{"formula": "PbSnSi2P2As2", "sg": "Cm", "xc": "PBEsol", "average distance from the Si site to its 5 nearest neighbors [Å]": 2.511}